According to LDA on r2SCAN+rVV10 geometries, a shorted capacitor of wurtzite Al0.75Sc0.25N (0001) between V(110) electrodes (8 cation planes thick, ordered alloy with zigzag chains of the rarer cation, bcc V strained to fit the film, single domain) (remark: the same calculation in r2SCAN+rVV10 missed its lab check; the electrode is strained by up to 5.3%; an interface reacted; includes any change in the interface's bonding) has an electron barrier change ΔΦn upon polarization switching (away from the electrode minus toward it) of -0.50 eV.
According to PBEsol on r2SCAN+rVV10 geometries, a wurtzite-phase Al0.67Sc0.33N(0001) layer between two platinum (111) contacts held at the same potential (8 cation planes thick, ordered alloy with zigzag chains of the rarer cation, fcc Pt strained to fit the film, abrupt single-domain model, with Ti in place of the metal of the electrode's first plane at its top interface, at the bottom electrode) (remark: the same calculation in r2SCAN+rVV10 missed its lab check; an electrode reconstructed; includes any change in the interface's bonding) has an electron barrier change ΔΦn upon polarization switching (away from the electrode minus toward it) of -0.55 eV.
According to RPBE on r2SCAN+rVV10 geometries, a shorted capacitor of wurtzite Al0.67Sc0.33N (0001) on Pt(111) and under Zr-ended ZrN(111) (8 cation planes thick, ordered alloy with zigzag chains of the rarer cation, fcc Pt and rock-salt ZrN strained to fit the film, abrupt single-domain model, at the top electrode) (remark: the same calculation in r2SCAN+rVV10 missed its lab check; includes any change in the interface's bonding) has an electron barrier change ΔΦn upon polarization switching (away from the electrode minus toward it) of 0.57 eV.
According to RPBE on r2SCAN+rVV10 geometries, a shorted capacitor of polar (Pca21) Hf0.5Zr0.5O2 (001) between W(110) electrodes (8 cation planes thick, ordered alloy, bcc W strained to fit the film, abrupt single-domain model, polarization counted from cubic fluorite, with Nb in place of all the outermost cations and 1/2 O added for each outermost cation at its top interface, at the bottom electrode) (remark: the same calculation in r2SCAN+rVV10 missed its lab check; includes any change in the interface's bonding) has an electron barrier change ΔΦn upon polarization switching (away from the electrode minus toward it) of -0.48 eV.
At the PBEsol with a finer k-mesh on r2SCAN+rVV10 geometries level, a short-circuited TaN(111)/Hf0.5Zr0.5O2(001)/TaN(111) capacitor with a polar Pca2_1 film and Ta-terminated electrodes (8 cation planes thick, ordered alloy, rock-salt TaN strained to fit the film, abrupt single-domain model, polarization counted from cubic fluorite, with 1/2 O added and 1/2 H added for each outermost cation at its top interface, at the bottom electrode) (remark: the same calculation in r2SCAN+rVV10 missed its lab check; an electrode reconstructed; a band edge may be pinned at the Fermi level; includes any change in the interface's bonding) shows an electron barrier change ΔΦn upon polarization switching (away from the electrode minus toward it) of -0.72 eV.
At the PBEsol with a finer k-mesh on r2SCAN+rVV10 geometries level, the short-circuited Pt/o-Hf0.5Zr0.5O2/Pt heterostructure (polar Pca2_1 phase, all layers (111)-oriented) (6 cation planes thick, ordered alloy, fcc Pt strained to fit the film, abrupt single-domain model, polarization counted from cubic fluorite, with 1/2 O added for each outermost cation at its top interface, at the top electrode) (remark: the same calculation in r2SCAN+rVV10 missed its lab check; an electrode reconstructed; includes any change in the interface's bonding) shows an electron barrier change ΔΦn upon polarization switching (away from the electrode minus toward it) of -0.36 eV.
According to r2SCAN+rVV10, a short-circuited ZrB2(0001)/ZrO2(001)/ZrB2(0001) capacitor with a polar Pca2_1 film and B-terminated electrodes (film: 8 cation layers, single domain, electrodes: AlB2-type ZrB2 strained to film, interfaces: abrupt, polarization reference: cubic fluorite) (remark: this method missed its lab check; includes any change in the interface's bonding) has an electron barrier change ΔΦn upon polarization switching (away from the electrode minus toward it) of -0.48 eV and an effective screening length of the metal–ferroelectric interface of -0.034 Å.
At the RPBE on r2SCAN+rVV10 geometries level, a shorted capacitor of wurtzite Al0.67Sc0.33N (0001) on Pt(111) and under Au(111) (8 cation planes thick, ordered alloy with zigzag chains of the rarer cation, fcc Pt and fcc Au strained to fit the film, abrupt single-domain model, at the bottom electrode) (remark: the same calculation in r2SCAN+rVV10 missed its lab check; includes any change in the interface's bonding) shows an electron barrier change ΔΦn upon polarization switching (away from the electrode minus toward it) of -0.33 eV.
According to RPBE on r2SCAN+rVV10 geometries, a wurtzite-phase Al0.67Sc0.33N(0001) layer between two molybdenum (110) contacts held at the same potential (8 cation planes thick, ordered alloy with zigzag chains of the rarer cation, bcc Mo strained to fit the film, abrupt single-domain model, with Ta in place of the metal of the electrode's first plane at its top interface, at the bottom electrode) (remark: the same calculation in r2SCAN+rVV10 missed its lab check; includes any change in the interface's bonding) has an electron barrier change ΔΦn upon polarization switching (away from the electrode minus toward it) of -0.40 eV.
At the PBEsol with a finer k-mesh on r2SCAN+rVV10 geometries level, the Co/o-ZrO2/Co stack in short circuit ((111)-oriented Pca2_1 film, (0001)-oriented metal) (6 cation monolayers, misfit taken up by straining the hcp Co, atomically abrupt interfaces, no domain walls, polarization referred to the cubic fluorite structure) (remark: the same calculation in r2SCAN+rVV10 missed its lab check; an electrode reconstructed; includes any change in the interface's bonding) shows an electron barrier change ΔΦn upon polarization switching (away from the electrode minus toward it) of -0.03 eV.
According to RPBE on r2SCAN+rVV10 geometries, a shorted thin-film capacitor of wurtzite-structured ZnO(0001) with Ti-terminated TiC(111) as top and bottom electrodes (8 cation layers thick, rock-salt TiC strained to match the film, single domain) (remark: the same calculation in r2SCAN+rVV10 missed its lab check; the electrode is strained by up to 5.7%; an interface reacted; sensitive to the k-mesh; a band edge is near the Fermi level in r2SCAN+rVV10, so carriers may spill into the film; includes any change in the interface's bonding) has an electron barrier change ΔΦn upon polarization switching (away from the electrode minus toward it) of -1.42 eV.
At the TASK on r2SCAN+rVV10 geometries level, the Ta/o-HfO2/Ta stack in short circuit ((001)-oriented Pca2_1 film, (110)-oriented metal) (8 cation layers thick, bcc Ta strained to match the film, single domain with abrupt interfaces, polarization relative to cubic fluorite) (remark: the same calculation in r2SCAN+rVV10 missed its lab check; includes any change in the interface's bonding) shows an electron barrier change ΔΦn upon polarization switching (away from the electrode minus toward it) of -0.72 eV.
At the TASK on r2SCAN+rVV10 geometries level, a (001)-oriented SrRuO3/P4mm-PbTiO3/SrRuO3 heterostructure with RuO2-terminated electrodes under short-circuit boundary conditions (17 cation planes thick, ending in PbO, cubic perovskite SrRuO3 strained to fit the film, abrupt single-domain model, with Ca in place of all the outermost cations at its top interface, at the bottom electrode) (remark: the same calculation in r2SCAN+rVV10 missed its lab check; sensitive to spin; a band edge is near the Fermi level in r2SCAN+rVV10, so carriers may spill into the film; includes any change in the interface's bonding) shows an electron barrier change ΔΦn upon polarization switching (away from the electrode minus toward it) of 1.33 eV.
According to PBEsol on r2SCAN+rVV10 geometries, a shorted capacitor of wurtzite Al0.67Sc0.33N (0001) on Al(111) and under Ru(0001) (8 cation planes thick, ordered alloy with zigzag chains of the rarer cation, fcc Al and hcp Ru strained to fit the film, abrupt single-domain model, at the bottom electrode) (remark: the same calculation in r2SCAN+rVV10 missed its lab check; an electrode reconstructed; includes any change in the interface's bonding) has an electron barrier change ΔΦn upon polarization switching (away from the electrode minus toward it) of 0.10 eV.
According to PBEsol with a finer k-mesh on r2SCAN+rVV10 geometries, a short-circuited capacitor of tetragonal P4mm PbZr0.5Ti0.5O3(001) with TiC(001) electrodes (16 cation planes thick, ending in (Zr,Ti)O2 below and PbO above, ordered alloy, rock-salt TiC strained to fit the film, abrupt single-domain model, at the top electrode) (remark: the same calculation in r2SCAN+rVV10 missed its lab check; the electrode is strained by up to 7.7%; carriers spilled into the film in r2SCAN+rVV10, so barriers and fields reflect a pinned band edge, not the interface; includes any change in the interface's bonding) has an electron barrier change ΔΦn upon polarization switching (away from the electrode minus toward it) of 1.47 eV.
At the PBEsol on r2SCAN+rVV10 geometries level, the Mo/o-Hf0.5Zr0.5O2/Mo stack in short circuit ((001)-oriented Pca2_1 film, (110)-oriented metal) (8 cation planes thick, ordered alloy, bcc Mo strained to fit the film, abrupt single-domain model, polarization counted from cubic fluorite, with Mg in place of all the outermost cations and 1 O removed for each outermost cation at its top interface, at the top electrode) (remark: the same calculation in r2SCAN+rVV10 missed its lab check; includes any change in the interface's bonding) shows an electron barrier change ΔΦn upon polarization switching (away from the electrode minus toward it) of 0.15 eV.
According to PBEsol on r2SCAN+rVV10 geometries, the Ti/o-HfO2/Ti stack in short circuit ((001)-oriented Pca2_1 film, (0001)-oriented metal) (8 cation monolayers, misfit taken up by straining the hcp Ti, atomically abrupt interfaces, no domain walls, polarization referred to the cubic fluorite structure) (remark: the same calculation in r2SCAN+rVV10 missed its lab check; includes any change in the interface's bonding) has an electron barrier change ΔΦn upon polarization switching (away from the electrode minus toward it) of 0.21 eV.
According to LDA on r2SCAN+rVV10 geometries, the Au/o-HfO2/Au stack in short circuit ((001)-oriented Pca2_1 film, (111)-oriented metal) (thickness 8 cation planes, fcc-Au strained in plane to the ferroelectric, atomically sharp interfaces, monodomain, polarization with respect to the cubic fluorite phase) (remark: the same calculation in r2SCAN+rVV10 missed its lab check; an electrode reconstructed; includes any change in the interface's bonding) has an electron barrier change ΔΦn upon polarization switching (away from the electrode minus toward it) of -0.10 eV.
According to LDA on r2SCAN+rVV10 geometries, a shorted thin-film capacitor of wurtzite-structured Ga0.67Sc0.33N(0001) with Ir-terminated IrAl(001) as top and bottom electrodes (8-cation-plane alloy film, zigzag-chain minority-cation order, CsCl-type IrAl strained to match, abrupt contacts, single-domain state) (remark: the same calculation in r2SCAN+rVV10 missed its lab check; includes any change in the interface's bonding) has an electron barrier change ΔΦn upon polarization switching (away from the electrode minus toward it) of 0.18 eV.
According to TASK on r2SCAN+rVV10 geometries, the short-circuited Pd/o-ZrO2/Pd heterostructure (polar Pca2_1 phase, all layers (111)-oriented) (thickness 6 cation planes, fcc-Pd strained in plane to the ferroelectric, atomically sharp interfaces, monodomain, polarization with respect to the cubic fluorite phase) (remark: the same calculation in r2SCAN+rVV10 missed its lab check; includes any change in the interface's bonding) has an electron barrier change ΔΦn upon polarization switching (away from the electrode minus toward it) of 0.16 eV.
At the LDA on r2SCAN+rVV10 geometries level, the Ag/o-Hf0.5Zr0.5O2/Ag stack in short circuit ((001)-oriented Pca2_1 film, (111)-oriented metal) (idealized single-domain stack with sharp interfaces, ordered alloy film of 8 cation planes, its in-plane lattice imposed on cubic close-packed Ag, polarization taken as the change from cubic fluorite) (remark: the same calculation in r2SCAN+rVV10 missed its lab check; includes any change in the interface's bonding) shows an electron barrier change ΔΦn upon polarization switching (away from the electrode minus toward it) of -0.48 eV.
At the LDA on r2SCAN+rVV10 geometries level, a shorted capacitor of polar (Pca21) Hf0.5Zr0.5O2 (001) between Ti-ended TiN(111) electrodes (8 cation planes thick, ordered alloy, rock-salt TiN strained to fit the film, abrupt single-domain model, polarization counted from cubic fluorite, with W in place of all the outermost cations and 1 O added for each outermost cation at its top interface, at the bottom electrode) (remark: the same calculation in r2SCAN+rVV10 missed its lab check; sensitive to spin; includes any change in the interface's bonding) shows an electron barrier change ΔΦn upon polarization switching (away from the electrode minus toward it) of 0.61 eV.
At the PBEsol on r2SCAN+rVV10 geometries level, a Pca2_1 Hf0.5Zr0.5O2(001) ferroelectric capacitor with Si-terminated WSi2(001) electrodes under short-circuit boundary conditions (8 cation planes thick, ordered alloy, tetragonal WSi2 strained to fit the film, abrupt single-domain model, polarization counted from cubic fluorite) (remark: the same calculation in r2SCAN+rVV10 missed its lab check; includes any change in the interface's bonding) shows an electron barrier change ΔΦn upon polarization switching (away from the electrode minus toward it) of -0.86 eV.
At the TASK on r2SCAN+rVV10 geometries level, a shorted capacitor of wurtzite Al0.67Sc0.33N (0001) between W(110) electrodes (8 cation planes thick, ordered alloy with zigzag chains of the rarer cation, bcc W strained to fit the film, abrupt single-domain model, with 1/3 N added for each outermost cation at its top interface, at the bottom electrode) (remark: the same calculation in r2SCAN+rVV10 missed its lab check; includes any change in the interface's bonding) shows an electron barrier change ΔΦn upon polarization switching (away from the electrode minus toward it) of -0.57 eV.
According to spin-polarized r2SCAN+rVV10 on geometries relaxed without spin, the short-circuited Cr/PbTiO3/Cr heterostructure (tetragonal P4mm film, all layers (001)-oriented) (16 cation planes thick, ending in TiO2 below and PbO above, bcc Cr strained to fit the film, abrupt single-domain model, at the bottom electrode) (remark: the same calculation in r2SCAN+rVV10 missed its lab check; carriers spilled into the film in r2SCAN+rVV10, so barriers and fields reflect a pinned band edge, not the interface; sensitive to the k-mesh; includes any change in the interface's bonding) has an electron barrier change ΔΦn upon polarization switching (away from the electrode minus toward it) of 0.53 eV.
According to PBEsol on r2SCAN+rVV10 geometries, the Ru/o-HfO2/Ru stack in short circuit ((111)-oriented Pca2_1 film, (0001)-oriented metal) (6 cation planes thick, hcp Ru strained to fit the film, abrupt single-domain model, polarization counted from cubic fluorite, with 1/2 F added for each outermost cation at its top interface, at the top electrode) (remark: the same calculation in r2SCAN+rVV10 missed its lab check; includes any change in the interface's bonding) has an electron barrier change ΔΦn upon polarization switching (away from the electrode minus toward it) of 0.32 eV.
At the RPBE on r2SCAN+rVV10 geometries level, a shorted capacitor of polar (Pca21) Hf0.5Zr0.5O2 (001) between O-ended RuO2(100) electrodes (8 cation planes thick, ordered alloy, rutile RuO2 strained to fit the film, abrupt single-domain model, polarization counted from cubic fluorite, with 1/2 H added for each outermost cation at its top interface, at the top electrode) (remark: the same calculation in r2SCAN+rVV10 missed its lab check; an electrode reconstructed; sensitive to spin; includes any change in the interface's bonding) shows an electron barrier change ΔΦn upon polarization switching (away from the electrode minus toward it) of 0.78 eV.
At the PBEsol with a finer k-mesh on r2SCAN+rVV10 geometries level, the short-circuited Cr/o-HfO2/Cr heterostructure (polar Pca2_1 phase, all layers (111)-oriented) (6 cation layers thick, bcc Cr strained to match the film, single domain with abrupt interfaces, polarization relative to cubic fluorite) (remark: the same calculation in r2SCAN+rVV10 missed its lab check; the electrode is strained by up to 5.6%; sensitive to spin; includes any change in the interface's bonding) shows an electron barrier change ΔΦn upon polarization switching (away from the electrode minus toward it) of -0.41 eV.
According to r2SCAN+rVV10, a polar Pca2_1 Hf0.5Zr0.5O2(001) slab between two RhAl(110) electrodes held at the same potential (film thickness 8 cation planes, chemically ordered alloy, CsCl-structured RhAl strained in-plane to match the film, atomically sharp interfaces, single-domain state, P measured from cubic fluorite) (remark: this method missed its lab check; includes any change in the interface's bonding) has an electron barrier change ΔΦn upon polarization switching (away from the electrode minus toward it) of -0.70 eV and an effective screening length of the metal–ferroelectric interface of -0.050 Å.
At the RPBE on r2SCAN+rVV10 geometries level, a short-circuited TiN(111)/ZrO2(001)/TiN(111) capacitor with a polar Pca2_1 film and Ti-terminated electrodes (film thickness 10 cation planes, misfit strain taken up by rock-salt TiN, sharp interfaces, no domain walls, P measured from cubic fluorite) (remark: the same calculation in r2SCAN+rVV10 missed its lab check; a band edge is near the Fermi level in r2SCAN+rVV10, so carriers may spill into the film; electrons in the film probably pin an interface's barrier; includes any change in the interface's bonding) shows an electron barrier change ΔΦn upon polarization switching (away from the electrode minus toward it) of 0.61 eV.
According to PBEsol with a finer k-mesh on r2SCAN+rVV10 geometries, a wurtzite-phase AlN(0001) layer between two platinum (111) contacts held at the same potential (8 cation planes thick, fcc Pt strained to fit the film, abrupt single-domain model, with 1/3 H added for each outermost cation at its top interface, at the top electrode) (remark: the same calculation in r2SCAN+rVV10 missed its lab check; an electrode reconstructed; includes any change in the interface's bonding) has an electron barrier change ΔΦn upon polarization switching (away from the electrode minus toward it) of 0.05 eV.
According to TASK on r2SCAN+rVV10 geometries, a shorted capacitor of polar (Pca21) Hf0.5Zr0.5O2 (001) between N-ended ZrN(111) electrodes (8 cation planes thick, ordered alloy, rock-salt ZrN strained to fit the film, abrupt single-domain model, polarization counted from cubic fluorite) (remark: the same calculation in r2SCAN+rVV10 missed its lab check; the electrode is strained by up to 6.7%; an electrode reconstructed; includes any change in the interface's bonding) has an electron barrier change ΔΦn upon polarization switching (away from the electrode minus toward it) of -0.51 eV.